Simulation summary

| Formula | Symmetry | System | Theory | Remark | Theoretical smallest direct gap [eV] |
|---|---|---|---|---|---|
| Ge$_{6}$Si$_{5}$Sn | C2 | -2% (010) biaxial strain | HSE06@PBE | doubtful: the step to a band edge, which was taken from another method's bands, may not hold here | 0.839 |
| barium lead titanium oxide BaPbTi$_{2}$O$_{6}$ | Amm2 | +1.5% (001) biaxial strain | HSE03 | - | 3.501 |